compound; space group; case; method; mean atomic volume [Å^3/atom]
rhombohedral W2Zr2C3; R3m, no. 160; -0.5% (0001) biaxial strain; PET-OMat-S (machine-learned potential); 12.8